crystal  method  remark  ω_max(Γ) [cm⁻¹]
Heusler Fe2MnSi  HSE  doubtful; without LO-TO splitting  519